Simulation summary

CuPd₂Sn (space group Fm3̄m, cubic), under 4 GPa by OFR2 => electronic density of states near the Fermi level (within about 0.2 eV) 0.372 states/eV per atom, average Fermi velocity 9.387 10⁵ m/s
InPd₆Sb (space group P4/mmm, tetragonal) by HSE06 => electronic density of states near the Fermi level (within about 0.2 eV) 0.134 states/eV per atom
GeS (space group Pmma, orthorhombic) by rev-vdW-DF2 => formation enthalpy -0.3 eV atom⁻¹ [measured: GeS (Pnma): formation enthalpy -69 kJ/mol (298 K)]
Ag₂CsSe₂Tl (space group P3̄m1, trigonal) by PBEsol (remark: without LO-TO splitting) => highest optical phonon frequency at Γ 155 cm⁻¹
Co₇Ni₂ (space group P3̄1m, trigonal) by HISS => calculated band-gap energy 0.0 eV
YInCO (space group P63mc) by r²SCAN => crystal density 6.126 g/cm^3, avg. NN distance rNN 2.227 Å, unit-cell parameter a 3.605 Å, c 11.16 Å, average first-shell bond length around the In site 2.165 Å
Co5Cu (space group P-6m2) by HISS => electronic density of states near the Fermi level (within about 0.2 eV) 0.381 states/eV per atom, spin polarization ratio near the Fermi energy -49.72 %, max. atomic spin moment ms 2.110 μ_B
Ag₅SrY₄ (space group P4/mmm, tetragonal) by HSE06 => formation enthalpy -0.3 eV atom⁻¹